First-principles data

r²SCAN gives Mg6GaAl2 (space group C2/c) a Ga-4s N(EF) per eV per Ga atom of 0.059, a Ga-4p N(EF) per eV per Ga atom of 0.59 and an Al-3p N(EF) per eV per Al atom of 0.38.
r²SCAN predicts that CaPd2SiAs (space group I4mm) has a Ca-3d N(EF) per eV per Ca atom of 0.29, a Pd-4d N(EF) per eV per Pd atom of 0.37, a Si-3p N(EF) per eV per Si atom of 0.47, an As-4s N(EF) per eV per As atom of 0.046 and an As-4p N(EF) per eV per As atom of 0.32.
r²SCAN predicts that Ca₂Ni₃RhAs₄ (space group P4̄m2) has a Ca-3d N(EF) per eV per Ca atom of 0.28, a Ni-3d N(EF) per eV per Ni atom of 0.59, a Rh-4d N(EF) per eV per Rh atom of 0.90, an As-4s N(EF) per eV per As atom of 0.059 and an As-4p N(EF) per eV per As atom of 0.41.
r²SCAN predicts that ZrPt4Al3 (space group R-3m) has a Zr-4d N(EF) per eV per Zr atom of 0.79, a Pt-5d N(EF) per eV per Pt atom of 0.20 and an Al-3p N(EF) per eV per Al atom of 0.17.
r²SCAN gives HfTiZnIn (space group P4mm) a Hf-5d N(EF) per eV per Hf atom of 0.89, a Ti-3d N(EF) per eV per Ti atom of 0.70, a Zn-3d N(EF) per eV per Zn atom of 0.016, an In-5s N(EF) per eV per In atom of 0.012 and an In-5p N(EF) per eV per In atom of 0.13.
r²SCAN gives Hf4AgIn5 (space group P4/mmm) a Hf-5d N(EF) per eV per Hf atom of 0.84, an Ag-4d N(EF) per eV per Ag atom of 0.042, an In-5s N(EF) per eV per In atom of 0.033 and an In-5p N(EF) per eV per In atom of 0.21.
r²SCAN predicts that Ca₃Ag₂Ge₃ (space group Cmcm) has a Ca-3d N(EF) per eV per Ca atom of 0.28, an Ag-4d N(EF) per eV per Ag atom of 0.080, a Ge-4s N(EF) per eV per Ge atom of 0.013 and a Ge-4p N(EF) per eV per Ge atom of 0.57.
r²SCAN predicts that Sc5Zn2Ga5 (space group Immm) has a Sc-3d N(EF) per eV per Sc atom of 0.68, a Zn-3d N(EF) per eV per Zn atom of 0.013, a Ga-4s N(EF) per eV per Ga atom of 0.022 and a Ga-4p N(EF) per eV per Ga atom of 0.15.
r²SCAN predicts that Sc2TaB6 (space group P6/mmm) has a Sc-3d N(EF) per eV per Sc atom of 0.35, a Ta-5d N(EF) per eV per Ta atom of 0.36 and a B-2p N(EF) per eV per B atom of 0.069.
r²SCAN gives Hf₄GaP (space group P4/mcc) a Hf-5d N(EF) per eV per Hf atom of 0.42, a Ga-4s N(EF) per eV per Ga atom of 0.012, a Ga-4p N(EF) per eV per Ga atom of 0.18 and a P-3p N(EF) per eV per P atom of 0.076.
r²SCAN predicts that YRhH₃ (space group Cmcm) has an Y-4d N(EF) per eV per Y atom of 0.18, a Rh-4d N(EF) per eV per Rh atom of 0.22 and a H-1s N(EF) per eV per H atom of 0.021.
r²SCAN gives Sc₃PdGa₅ (space group P6̄2m) a Sc-3d N(EF) per eV per Sc atom of 0.52, a Pd-4d N(EF) per eV per Pd atom of 0.080, a Ga-4s N(EF) per eV per Ga atom of 0.010 and a Ga-4p N(EF) per eV per Ga atom of 0.11.